First-principles data

mBEEF run on trigonal Zr2In9 (P-3, trigonal), neutral Va_In defect (11-fold site), In-rich limit, 33-atom supercell (remark: doubtful: it includes the strain energy of another functional's geometry) finished: E_f = 0.45 eV
SG4 run on orthorhombic GeSi6C (Pmm2, orthorhombic), Sn_Si defect (site 1 of 6), substituted fraction x = 1/48 finished: near-Fermi-level density of states (DOS, window half-width ≈ 0.4 eV) = 0.121 states/eV per atom
DFT (r2SCAN) run on Sc2Pt4AlSi3 (P-4m2), neutral Sc-on-Pt antisite (site 3 of 3), 40-atom cell, from the pure elements finished: E_f = 3.79 eV
DFT (r2SCAN) run on trigonal RuCo3 (P-3m1, trigonal), (10-10) surface plane, 6.7 Å thick finished: E_vac − EF = 4.76 eV
r2SCAN+rVV10 run on tetragonal Ni9Sn2Sb (P4/mmm, tetragonal) finished: near-Fermi-level density of states (DOS, window half-width ≈ 0.4 eV) = 0.602 states/eV per atom
PET-MAD-S 1.6 (machine-learned potential) run on BaCaZn2Sn2 (P-3m1) (remark: doubtful: it relaxed to a cell whose proportions differ from the given one's by over 8%) finished: ΔEf = -0.63 eV atom⁻¹
hybrid DFT (HSE06) run on In3Al3P2As4 (C222), S substituting for As, 12.5% S finished: calculated widest DOS gap near the Fermi level EF = 1.531 eV, calculated HOMO-LUMO gap = 0.000 eV
DFT (PBEsol) run on monoclinic K4Si2As3P (Cm, monoclinic) finished: effective mass of electrons = 0.78 mₑ
HISS run on RhNiP (P4/nmm), (100) surface, 8.7 Å film finished: E_vac − EF = 5.15 eV
DFT (r2SCAN) run on Sc6P2Te3S (P-1), N substituting for P, 1 in 6 finished: near-Fermi-level density of states (DOS, window half-width ≈ 0.4 eV) = 0.422 states/eV per atom
DFT-LDA run on Mg4Cu5Zn (P4/mmm), neutral Mg-on-Zn antisite, 40-atom cell, from the pure elements (remark: doubtful: it includes the strain energy of another functional's geometry) finished: E_f = 0.07 eV
DFT (PBEsol) run on CdCoOS, (100) film, about 11 Å thick (on the ordered crystal's own axes), with Ca for the outermost Cd (remark: doubtful: the cells may differ in a second way, such as a distortion that only some of them made, so their differences needn't come from the stated change) finished: E_vac − EF = 4.33 eV
DFT (r2SCAN) run on Ir2CoZn (I-4m2), (100) surface, 5.5 Å film finished: near-Fermi-level density of states (DOS, window half-width ≈ 0.2 eV) = 0.780 states/eV per atom, spin polarisation near the Fermi level = -24.66 %, largest local spin magnetic moment μ_spin = 2.021 μB
MS0 run on hexagonal MoRu3 (P63/mmc, hexagonal) finished: mean atomic volume = 13.9 A^3/atom
PET-MAD-S 1.6 (machine-learned potential) run on monoclinic ZrMoWO8 (Cc, monoclinic) finished: bulk modulus K = 94 GPa
r2SCAN+D3(BJ) run on rhombohedral TiTe2 (titanium(IV) telluride) (R-3m, rhombohedral), sheet, layer count 2 finished: average nearest-neighbor distance = 2.765 angstrom, thickness d from the bottommost to the topmost atom = 10.32 angstrom, mean spacing of neighbouring layers = 6.887 angstrom